[DFT-LDA] Al2Te2ClBr (space group Cm), neutral vacant Al site (next to 1 Br), 36-atom supercell, referenced to the pure elements (remark: doubtful: it includes the strain energy of another functional's geometry): energy of formation = 3.14 eV
[r2SCAN+rVV10] Sc4Ni5Zn (space group P4/mmm), neutral C interstitial, 40-atom cell, from the pure elements (remark: doubtful): energy of formation = -0.43 eV
[DFT-LDA] Zr5C4N (space group C2/m), neutral vacant C site (site 1 of 2), 30-atom supercell, referenced to the pure elements (remark: doubtful: it includes the strain energy of another functional's geometry): energy of formation = 1.43 eV
[PET-OMat-S (machine-learned potential)] Ti4WIn3 (space group P4/mmm), neutral vacant In site (13-fold site), 32-atom supercell, referenced to the pure elements: energy of formation = 1.87 eV